First-principles data

| Compound | Case | Functional | Remark | log10(R_Mo(110)/R_SiOCH) for uptake at 250 °C | log10(R_Mo(110)/R_SiOCH) for uptake at 350 °C |
|---|---|---|---|---|---|
| bare Mo(110) versus methylated amorphous SiO2 (a model of SiOCH), with 2.8 Si-CH3 and 1.4 OH per nm² | initial uptake of bis(ethylcyclopentadienyl)ruthenium after the inhibitor 3-hexyne (100 Pa; a layer with a one-molecule gap in each cell wherever it stays), precursor at 10 Pa | transition-state theory on optB88-vdW//r2SCAN+rVV10 (no better than guessing on published processes) | r2SCAN+rVV10 missed its lab check on sticking probabilities; first steps on ideal surfaces, not a film's selectivity; one patch of a glass that a learned potential made; the slab may have a lower form; this approach missed its lab check on selectivity; uptake on Mo(110) is rough; uptake on SiOCH may be too high | 12.0 | 9.2 |